Computed values

Formula  Space group  Case  Functional  Remark  Principal ⁶⁷Zn hyperfine value (smallest in size) [MHz]  Principal ⁶⁷Zn hyperfine value (middle in size) [MHz]  Principal ⁶⁷Zn hyperfine value (largest in size) [MHz]
wurtzite zinc oxide  P63mc, hexagonal  point defect N_O, charge +1, spin 1, about C1 symmetry, nucleus: Zn with 3 O at 1.93 to 1.96 Å and 1 N at 2.01 Å, 2.01 Å from the atom with the most spin, mean of 2 alike  HSE06  this charge is never the stable one; the isotropic part lacks core polarization  -13.4  -19.5  -21.4